DFT results

| formula | symmetry | case | functional | remark | mean electron mass [electron masses] |
|---|---|---|---|---|---|
| BaMg2O8P2 | P-3, no. 147 | -2% biaxial strain in the (0001) plane | r2SCAN | - | 0.52 |
| SeO3 | P-421c | at 2 GPa | TASK | - | 0.77 |
| Ba2SnTe3 | C2/c, no. 15 | +0.75% biaxial strain in the (001) plane | r2SCAN | doubtful | 0.32 |
| CaIrO3-type MgO3Si | - | - | EV93 | - | 0.39 |